| crystal | space group | case | theory | remark | result | observed |
|---|---|---|---|---|---|---|
| tetragonal Ca₂AlTaO₆ | P4/mmm, No. 123 | using the Pb₂AlTaO₆ cell parameters | DFT-LDA | - | frequency of the lowest Γ-point optical mode (negative values denote imaginary frequencies) -85.74 cm⁻¹; orientationally averaged electronic relative permittivity εr,∞ 4.612 | - |
| gamma-cuprous chloride | - | under uniaxial strain of +1% in the [001] direction | MACE-MPA-0 (machine-learned potential) | - | frequency of the lowest Γ-point optical mode (negative values denote imaginary frequencies) 141.4 cm⁻¹ | - |
| C | Fd-3m | -1.5% uniaxial strain along [110], other dimensions held | GGA-PBEsol | - | frequency of the lowest Γ-point optical mode (negative values denote imaginary frequencies) 1308 cm⁻¹; orientationally averaged electronic relative permittivity εr,∞ 5.855; direction-averaged n(0) 2.420 | unstrained C (diamond, Fd-3m): electronic permittivity 5.9, refractive index 2.41 (red light) |
| antifluorite lithium telluride | - | - | PET-OMat-S+D3(BJ) (machine-learned potential) | - | frequency of the lowest Γ-point optical mode (negative values denote imaginary frequencies) 275.1 cm⁻¹ | - |
| tetragonal PbSiO₄ | I4̄, No. 82 | - | PET-MAD-S 1.6 (machine-learned potential) | - | frequency of the lowest Γ-point optical mode (negative values denote imaginary frequencies) 119.4 cm⁻¹ | - |
| CuAu-ordered InGaP₂ | - | - | GGA-PBEsol | - | frequency of the lowest Γ-point optical mode (negative values denote imaginary frequencies) 78.37 cm⁻¹ | - |
| Pt2AgNiSi4 | Pm | - | MACE-MPA-0 (machine-learned potential) | - | frequency of the lowest Γ-point optical mode (negative values denote imaginary frequencies) 51.75 cm⁻¹ | - |
| cubic Fe₃Mn | Pm3̄m, No. 221 | - | GGA-PBEsol | doubtful | frequency of the lowest Γ-point optical mode (negative values denote imaginary frequencies) 150.9 cm⁻¹ | - |